Simulation summary

r2SCAN run on TiPt5Sb (P4/mmm) finished: compression modulus = 199 GPa
r2SCAN run on TaNb6In (R-3m) finished: compression modulus = 173 GPa
r2SCAN run on Al7Ti8NbN16 (P-1, no. 2) finished: compression modulus = 282 GPa
r2SCAN run on α-Mn-type Ti5Re24 finished: compression modulus = 330 GPa
r2SCAN run on Ti3MoB4 (Amm2, no. 38) finished: compression modulus = 244 GPa
r²SCAN+rVV10 run on ZrIn (P4/mmm, no. 123) finished: compression modulus = 104 GPa
r2SCAN run on iron diarsenide (Pnnm, no. 58) finished: compression modulus = 150 GPa
r²SCAN+rVV10 run on SrCu2GeS4 (I-42m, no. 121) finished: compression modulus = 64 GPa